We ran PBEsol on HSE06 geometries on F_O-Li_Ga in beta-Ga₂O₃ (charge 0, spin 1/2, on the Ga site with 4 O at a mean 1.84 Å and the O site with 3 Ga at a mean 1.91 Å, about C1 symmetry, nucleus: F with 1 Li at 1.93 Å and 2 Ga at 2.02 to 2.03 Å, part of the defect, 3.01 Å from the atom with the most spin) and found that its Voronoi spin population of the atom is 0.001 electrons.
We ran HSE06 ΔSCF on r2SCAN+rVV10 geometries on a V atom (in Cl2HOV; bonded to O and 2 Cl, and to 2 O of the surface) of the adsorbed product of the step O-VCl3* + H2O + H2O → O-VCl2(OH)* + HCl + H2O (earlier: VCl4 binds at O-H and loses Cl as HCl) on α-cristobalite SiO2(101) with 4.9 single silanols per nm² (coverage 0.61 per nm²) (remark: not checked against measurements; the product may have lower forms; less sure, as electrons probably drifted into a level that the hole pulls down; about the mean of a spin-split line; less sure for a transition metal in a compound) and found that its V 2p3/2 core-level shift relative to V bonded to O and 3 Cl in gas-phase VOCl₃ is -1.69 eV.